Calculated properties

| formula | space group | system | functional | remark | result |
|---|---|---|---|---|---|
| cubic Al4Sb3As | #215 | Na interstitial defect (Na_i), alloy with ordered site occupancies | HSE06 + a hydrogenic model with r2SCAN's band mass | a lower state may be missing; spin-orbit coupling matters here, and is left out; this method missed its lab check | E(+1/0) - E_VBM 1.40 eV; E_CBM - E(+1/0) 0.02 eV |
| rutile tin dioxide | - | complex formed by a substitutional In impurity at the Sn site and a substitutional Nb impurity at the Sn site (InSn–NbSn), most stable geometry for each charge state | HSE06 hybrid DFT | not checked against measurements | E(+1/0) - E_VBM 0.24 eV; pressure coefficient of the energy separation from the VBM up to the (+1/0) level -7 meV/GPa; pressure coefficient of the (+1/0) transition level relative to the conduction band, as depth below the CBM 62 meV/GPa |
| orthorhombic MgZnO2 (magnesium zinc oxide) | #26 | Ta interstitial defect (Ta_i), alloy with ordered site occupancies | DD-RSH-CAM | a lower state may be missing; spin-orbit coupling matters here, and is left out; less sure for a partly filled d or f shell; the host's gap may be too wide; the guest may have taken a host atom's site; this method missed its lab check | E(+3/+1) - E_VBM 4.80 eV; E_CBM - E(+3/+1) 0.93 eV |
| a-SiOₓ with x = 1.5 and one extra Ti atom | - | mean of per-cell minimum-energy sites | DD-PBE0 on r2SCAN geometries | not checked against measurements; the glass is a bond-switching model; inside a band | E(+3/+2) - E_VBM -0.33 eV |
| GaAl3P4 | P-43m | Pd on Al's site, an ordered alloy | r2SCAN with HSE06 band edges | less sure for a partly filled d or f shell; a charge may not be stable | E(+2/+1) - E_VBM 0.12 eV; E_CBM - E(+2/+1) 2.19 eV |
| cubic Sc2O3 | Ia-3 | N on O's site next to a vacancy of Sc, in its lowest form at each charge | DD-r2SCAN | not checked against measurements | E(+2/+1) - E_VBM 2.58 eV; pressure coefficient of the energy separation from the VBM up to the (+2/+1) level -20 meV/GPa; pressure coefficient of the (+2/+1) transition level relative to the conduction band, as depth below the CBM 29 meV/GPa |
| monoclinic hafnium oxide | - | complex formed by a substitutional Sc impurity at the Hf site and a substitutional Sc impurity at the Hf site (ScHf–ScHf), most stable geometry for each charge state | r2SCAN meta-GGA | the pair may not be bound; its two charges lie on unlike sites or axes; not checked against measurements | E(0/-2) - E_VBM 0.41 eV; pressure coefficient of the energy separation from the VBM up to the (0/-2) level 8 meV/GPa; pressure coefficient of the (0/-2) transition level relative to the conduction band, as depth below the CBM -2 meV/GPa |
| Zr on Mo's site beside O on S's site in free-standing monolayer 2H-MoS2 | - | - | r2SCAN+rVV10 | such values missed their lab check | E(+1/0) - E_VBM -0.26 eV; E_CBM - E(+1/0) 2.02 eV; ε(+1/0) − E_vac -6.42 eV; E(0/-1) - E_VBM 0.78 eV; E_CBM - E(0/-1) 0.99 eV; ε(0/-1) − E_vac -5.38 eV |
| cubic yttrium oxide | - | substitutional Co impurity at the Y site (CoY), most stable geometry for each charge state | HSE06 hybrid DFT | its two charges lie on unlike sites or axes; not checked against measurements | E(-1/-2) - E_VBM 5.05 eV; pressure coefficient of the energy separation from the VBM up to the (-1/-2) level 60 meV/GPa; pressure coefficient of the (-1/-2) transition level relative to the conduction band, as depth below the CBM -31 meV/GPa |
| cubic InAl3As4 (indium aluminum arsenide) | #215 | F interstitial defect (F_i), alloy with ordered site occupancies | HSE06 hybrid DFT | a lower state may be missing; this method missed its lab check | E(+1/-1) - E_VBM 0.30 eV; E_CBM - E(+1/-1) 1.85 eV |
| tetragonal Al2SbAs | #115 | Zn interstitial defect (Zn_i), alloy with ordered site occupancies | G0W0 from r2SCAN + r2SCAN+rVV10 relaxation energies | a lower state may be missing; spin-orbit coupling matters here, and is left out; not converged with the cell's size; not checked against measurements | E(+2/+1) - E_VBM 0.48 eV; E(+1/0) - E_VBM 1.03 eV |
| diamond cubic silicon | - | complex formed by Bi at a substitutional site and Sb at a substitutional site (BiSi–SbSi), spin magnetic moments of 0 and 1 μB in charge states +2 and +1, respectively | DD-r2SCAN | the pair isn't bound at some charges | E(+2/+1) - E_VBM 0.73 eV; E_CBM - E(+2/+1) 0.42 eV |